{"formula": "NH2/Nb(110), clean surface", "case": "intact molecule, surface coverage 0.81 nm^-2", "xc": "r²SCAN+rVV10", "length of the shortest adsorbate-to-surface N-Nb bond [Å]": 2.24, "largest change in N–H bond distance upon adsorption [Å]": -0.003}